{"compound": "polar orthorhombic (Pca21) Hf0.5Zr0.5O2 with Tb on 18.8% of the cation sites and compensating vacancies on 4.69% of the O sites", "system": "stress-free, one quasi-random Hf13Zr13Tb6O61 cell", "method": "r2SCAN", "remark": "not checked against measurements; the polar phase is strongly distorted; a more distorted form of the stress-free polar phase is lower", "Hill bulk modulus [GPa]": 195, "Hill shear modulus [GPa]": 81}
{"compound": "Hf₀.₇₅Zr₀.₂₅O₂ in the tetragonal P42/nmc structure with Al replacing 6.25% of the cations, charge-balanced by vacancies on 1.56% of the O sites", "system": "zero stress, one Hf₂₃Zr₇Al₂O₆₃ special quasirandom structure (SQS)", "method": "r2SCAN", "remark": "the same calculation in r2SCAN+rVV10 missed its lab check; the tetragonal cell is distorted, and is tetragonal only on average", "energy relative to the polar Pca21 phase [meV per formula unit]": 23.7}
{"compound": "amorphous InGaZnO₄ (bare surface)", "system": "etch step *GaF + HF(g) → *GaF-F + H (on 1 O), where F is shared with In (HF splitting its H-F bond; once the site has reacted with 1 HF), at a site with one Ga that starts bonded to O at 1.87, O at 1.89, O at 1.90, O at 1.94 and F at 2.20 Å, 1.16 nm² cell", "method": "HSE06-D3(BJ)//r2SCAN+rVV10", "remark": "one patch of a glass that a learned potential made; the reference surface relaxed to a lower form", "calculated gap of the thin slab with its surface states (before the step) [eV]": 3.10, "highest occupied level of the slab (before the step, relative to vacuum) [eV]": -7.26, "lowest unoccupied level of the slab (before the step, relative to vacuum) [eV]": -4.16}
{"compound": "luzonite-type Ga₀.₇₅Al₀.₂₅As", "system": "substitutional tantalum on the aluminum site, ordered alloy, chemical potentials referenced to the elemental phases", "method": "rev-vdW-DF2 with HSE06 band edges", "remark": "not checked against measurements", "formation energy with Fermi level in mid gap [eV]": 3.00, "most stable charge with Fermi level in mid gap [e]": 0.00}
{"compound": "one zirconium atom adsorbed on the bare (001) face of β-phase Mo₂N", "method": "rev-vdW-DF2", "distance to the nearest Mo atom (at the easiest hop's saddle) [Å]": 2.47, "height above the clean surface's outermost atom (at the easiest hop's saddle) [Å]": 1.62, "Bader charge (at the easiest hop's saddle) [e]": 0.78, "magnitude of its Hirshfeld spin moment (at the easiest hop's saddle) [μB]": 0.00}
{"compound": "hydroxylated (101) face of α-cristobalite SiO₂ with 4.9 OH nm⁻² present as single silanols", "system": "band of the antisymmetric C-H stretch of CH3 bonded to N (the lower in wavenumber of 2 such; 6 modes per cell) at the reacting site after the step O-Mo(NMe2)3* → O-MoH(NMe2)2* + MeN=CH2 (earlier: Mo(NMe2)4 binds at O-H and loses NMe2 as HNMe2), lateral cell size 1.6 nm²", "method": "rev-vdW-DF2", "remark": "the product may have lower forms", "mean length of the stretching bonds [Å]": 1.105}
{"compound": "clean MgO(100) surface", "system": "etch step CF4(g) → CF3 (on 1 Mg and 1 O) + F (on 1 Mg), with the surface's Mg-O parted (CF4 breaking its C-F bond), periodic slab with a lateral area of 1.41 nm²", "method": "r2SCAN+rVV10", "remark": "not checked against measurements; a lower path may exist", "activation barrier (from the adsorbed state) [eV]": 2.22, "transition-state energy (relative to the separated reactants) [eV]": 1.94, "reverse barrier [eV]": 2.59, "overall barrier (largest rise from any state to a later one) [eV]": 2.22}
{"compound": "amorphous Ga₂O₃", "system": "O atom (bonded to 3 Ga; 3.73 Å from the defect) at interstitial H (charge -1; as a hydroxyl; nearest metals Ga at 2.5 Å, Ga at 2.5 Å, Ga at 2.7 Å, Ga at 2.9 Å and Ga at 3.1 Å)", "method": "HSE06 on r2SCAN geometries", "remark": "such values missed their lab check; a learned potential made the glass; metals trap two of the electrons; the sign means little, as η is near 1", "quadrupole coupling C_Q of ¹⁷O [MHz]": 4.83}
{"compound": "crystalline GaP (F-43m) containing 6.25 Cd_Ga impurities per hundred Ga sites (1.5×10²¹ cm⁻³)", "system": "non-SOC calculation, ordered array of neutral impurities, host at its undoped r2SCAN lattice constants", "method": "TASK on r2SCAN geometries", "remark": "not checked against measurements", "Fermi level below the valence band edge (undoped host with as many holes in rigid bands) [eV]": 0.356, "density of states at the Fermi level (undoped host with as many holes in rigid bands) [per eV per cm³]": 6.9e+21}
{"compound": "vapor-phase exchange reaction of Hf(CH₃O)₄ with SiH₃N(CH₃)₂ yielding Hf(N(CH₃)₂)(CH₃O)₃ and SiH₃OCH₃", "method": "PBE0-D3(BJ)//ωB97X-D3(BJ)", "remark": "not checked against measurements; the saddle lies below the separated products; part of the path wasn't followed, so the barrier may be higher", "transition-state enthalpy at 298 K (relative to the separated reactants, singlet path) [kJ/mol]": 23.2}
{"compound": "ordered inverse spinel Zn₂SnO₄", "space_group": "P4₁22", "system": "interstitial argon", "method": "r2SCAN", "distance from the Ar atom to its nearest neighbour, O (charge 0) [Å]": 2.31}
{"compound": "amorphous In-Ga-Zn oxide (In:Ga:Zn = 5:1:6)", "system": "Zn atom (neighbours O at 1.90, 1.93 and 1.94 Å; nearest metal In at 2.75 Å; 1.9 Å from the defect) at an O vacancy holding one H (charge 0; as H on metal; the missing O was bonded to 2 In and 2 Zn; nearest metals Zn at 1.9 Å, In at 2.0 Å, In at 2.0 Å, Zn at 2.3 Å and Zn at 3.1 Å)", "method": "r2SCAN", "remark": "not checked against measurements; a learned potential made the glass; it may ionize in a larger cell; the isotropic part lacks core polarization; this form is never the stable one in HSE06", "isotropic ⁶⁷Zn hyperfine coupling [MHz]": 143, "principal ⁶⁷Zn hyperfine value (smallest in size) [MHz]": 134, "principal ⁶⁷Zn hyperfine value (middle in size) [MHz]": 135, "principal ⁶⁷Zn hyperfine value (largest in size) [MHz]": 161}